Simulation summary

crystal; space group; theory; result
InAlWS6; P-31c; GGA-PBEsol; mean atomic volume 19.6 A^3/atom
Rb2GeBr2I2; I4/mmm; GGA-PBEsol; enthalpy of formation -1.29 eV atom⁻¹